Computed values

Crystal, Space group, Method, Result
tetragonal Sc5O4N, "I4/m, No. 87", r²SCAN, highest Γ-point phonon frequency without LO–TO splitting 533 1/cm
hexagonal Hg5Pd3Na, "P6/mmm, No. 191", r²SCAN, "highest Γ-point phonon frequency without LO–TO splitting 211 1/cm; lowest optic-mode frequency ω_opt,min 33 1/cm; vibrational frequency of sodium moving in phase with its own copies 68 1/cm"
tetragonal Th3LaTe4, "P4/mmm, No. 123", r2SCAN+rVV10, "highest Γ-point phonon frequency without LO–TO splitting 127 1/cm; lowest optic-mode frequency ω_opt,min 44 1/cm; vibrational frequency of lanthanum moving in phase with its own copies 89 1/cm"
trigonal Mo2ZrO8, "P-3m1, No. 164", r²SCAN, highest Γ-point phonon frequency without LO–TO splitting 1015 1/cm; dominant Raman peak position (700–1400 cm⁻¹ window) 761 1/cm; absolute Raman efficiency of the dominant line in the 700–1400 cm⁻¹ window 661.3 10⁻⁹ per cm and steradian; area of the dominant Raman band in the 700–1400 cm⁻¹ window normalised to the whole-spectrum area 50 %; total Raman scattering efficiency in the 700–1400 cm⁻¹ range (excluding LO modes) 930.7 10⁻⁹ per cm and steradian
monoclinic GeS2O8, "C2/c, No. 15", r2SCAN+rVV10, highest Γ-point phonon frequency without LO–TO splitting 1390 1/cm; dominant Raman peak position (120–400 cm⁻¹ window) 322 1/cm; absolute Raman efficiency of the dominant line in the 120–400 cm⁻¹ window 100.5 10⁻⁹ per cm and steradian; area of the dominant Raman band in the 120–400 cm⁻¹ window normalised to the whole-spectrum area 26 %; total Raman scattering efficiency in the 120–400 cm⁻¹ range (excluding LO modes) 156.8 10⁻⁹ per cm and steradian
monoclinic ThAg2K2Se4, "C2/m, No. 12", r2SCAN+rVV10, highest Γ-point phonon frequency without LO–TO splitting 179 1/cm; position of the strongest Raman peak 179 1/cm; dS/dΩ of the strongest Raman line with ω > 50 cm⁻¹ 343.9 10⁻⁹ per cm and steradian; integrated intensity of the strongest Raman mode normalized to the total spectral area 29 %; total Raman efficiency S_tot for shifts above 50 cm⁻¹ without LO lines 1166.6 10⁻⁹ per cm and steradian
orthorhombic Ni2PaDyB8, "Imm2, No. 44", r²SCAN, "highest Γ-point phonon frequency without LO–TO splitting 1140 1/cm; lowest optic-mode frequency ω_opt,min 112 1/cm; phonon ω_rms 549 1/cm"
orthorhombic BaN4, "Pnma, No. 62", r²SCAN, highest Γ-point phonon frequency without LO–TO splitting 2035 1/cm